r2SCAN+U run on rubidium tungsten fluoride Rb2WF7 [C2/c] finished: net magnetic moment μ = 0.10 μB/atom
r2SCAN run on Sc-Ir-Ga compound Sc5IrGa4 [P4/mmm] finished: per-atom electron population of the occupied Ga(4p) states = 2.4, Ga 4p-band center vs. E_F (occupied states) = -2.75 eV
HSE06 run on FeHfBr6 [C2/c] finished: calculated min. direct gap = 3.46 eV, calculated E_gap with SO coupling = 3.42 eV
r2SCAN+rVV10 run on thallium cerium manganese selenide Tl2Ce2MnSe6 [C2/m] finished: hole effective mass at 10° from [101] = 1.7 m_0, hole mass along the b-axis = 3.9 m_0, hole effective mass at 18° from [10−1] = 7.0 m_0
r2SCAN run on Sc-Cu compound ScCu3 [R-3m] finished: atomic volume = 14.2 Å3/atom
r2SCAN+rVV10 run on lithium silver yttrium bromide Li2AgYBr6 [C2] finished: average Bader volume of Li = 3.9 Å³, average Bader volume of Ag = 19.7 Å³, average Bader volume of Y = 14.6 Å³, average Bader volume of Br = 36.9 Å³
HSE06 run on MnO4S [P-1] finished: calculated min. direct gap = 4.81 eV
r2SCAN+rVV10 run on C32H24Br4N8O10Zn [P-1] finished: bulk modulus divided by modulus of rigidity = 2.33, longitudinal sound velocity = 3.85 km s⁻¹, shear sound velocity = 2.01 km s⁻¹, average sound velocity = 2.25 km s⁻¹, Debye temperature T_D = 305 K, amorphous limit of the lattice thermal conductivity = 0.91 W/mK